First-principles data

formula  space group  case  method  remark  result
Ba3SrO4  Cmmm  Sr vacancy, in the growth that favours it most  r2SCAN with HSE06 band edges  further charges may be stable  formation energy with Fermi level at valence band top (charge -1) 2.86 eV; formation energy with Fermi level at valence band top (charge -2) 3.79 eV
Cl4LiTi  No. 10  -  r2SCAN+U+rVV10  -  exfoliation energy 11.9 meV/Å²; exfoliation energy 44 meV/atom; layer ionisation energy 6.82 eV; layer electron affinity 4.81 eV; layer thickness between outermost nuclei 2.81 Å